DFT results

* trigonal BaCa₂F₆ [P3̄m1], P3m1 site ordering, fraction of unlike pairs = 17%: PET-MAD-S 1.6+D3(BJ) (machine-learned potential) ΔH_f -4.24 eV per atom
* HoCoAl [Amm2]: PBE ΔH_f -0.39 eV per atom
* LaY2ScO6 [P3m1]: MACE-MPA-0 (machine-learned potential) ΔH_f -3.56 eV per atom
* monoclinic Ga₂AlSb₃ [Cm]: PBEsol ΔH_f -0.11 eV per atom
* rhombohedral Ga₂ScAlN₄ [R3m]: PET-OMat-S (machine-learned potential) ΔH_f -0.78 eV per atom
* WC-type niobium nitride [P6̄m2]: r²SCAN ΔH_f -1.33 eV per atom [experiment: NbN (phase not stated): formation enthalpy = -1.28 eV/atom (298 K)]
* tetragonal TiNbSi₄ [I4/mmm]: PBE ΔH_f -0.11 eV per atom
* tetragonal Ba₂ScTaO₆ [P4/mmm]: LAK ΔH_f -3.50 eV per atom
* orthorhombic Na₆CSe [Pmmm]: PBEsol ΔH_f 0.17 eV per atom
* orthorhombic MgHg₂ZnS₄ [Pmm2]: MACE-MPA-0 (machine-learned potential) ΔH_f -0.61 eV per atom
* orthorhombic Co₂TiRuSi₈ [Pmm2]: PBE ΔH_f -0.35 eV per atom
* orthorhombic antimony trisulfide (Sb₂S₃) [Pnma]: MACE-MPA-0+D3(BJ) (machine-learned potential) ΔH_f -0.39 eV per atom [experiment: formation enthalpy = -36 kcal/mol, or -0.312 eV/atom (298 K)]
* tetragonal KLaSn₂S₆ [P4/mmm]: r²SCAN (remark: doubtful: it includes the strain energy of another functional's geometry) ΔH_f -1.00 eV per atom
* Sn2SSe2Te [P3m1]: PBE+D3(BJ) ΔH_f -0.31 eV per atom
* cubic TaMnCoAl [F4̄3m]: SevenNet-0 (machine-learned potential) ΔH_f -0.43 eV per atom
* monoclinic ScAlNb₂O₈ [Cm]: r²SCAN ΔH_f -3.24 eV per atom